- Th4C3 (R-3m): r2SCAN+D4 (remark: the magnetic order is undecided) total magnetic moment per atom 0.08 μB per atom
- La2ScSi2 (P4/mbm): r2SCAN+rVV10 total magnetic moment per atom 0.08 μB per atom
- Zr₅Sb₃As (P6₃/mcm): r2SCAN total magnetic moment per atom 0.00 μB per atom
- MnB₂O₄ (P2₁/c): r2SCAN+U total magnetic moment per atom 0.00 μB per atom
- BeCdSn₂As₄ (I4̄2m): r2SCAN+rVV10 total magnetic moment per atom 0.00 μB per atom
- Mg₃ZnTe₄ (P1): r2SCAN+rVV10 total magnetic moment per atom 0.00 μB per atom
- Sr₄Ni (Cmcm): r2SCAN+rVV10 total magnetic moment per atom 0.00 μB per atom
- HoRh6GeSi3 (P-6m2): r2SCAN (remark: 4f moments left out) total magnetic moment per atom 0.00 μB per atom
- MgZr₈ (Cmcm): r2SCAN total magnetic moment per atom 0.00 μB per atom
- TaZn₃ (Pm3̄m): PBEsol total magnetic moment per atom 0.00 μB per atom
- Rb₂NaSbCl₆ (Fm3̄m): r2SCAN+rVV10 total magnetic moment per atom 0.00 μB per atom
- BaZnO₂ (Cmcm): r2SCAN+rVV10 total magnetic moment per atom 0.00 μB per atom
- MgIn₂Te₄ (R3̄m): r2SCAN+rVV10 total magnetic moment per atom 0.00 μB per atom
- Gd₂OsAg (P4/mmm): r2SCAN total magnetic moment per atom 3.61 μB per atom
- InSn₆Te₈ (R3̄): r2SCAN+rVV10 total magnetic moment per atom 0.00 μB per atom
- HfHg₇As₁₆ (P1): r2SCAN+rVV10 total magnetic moment per atom 0.00 μB per atom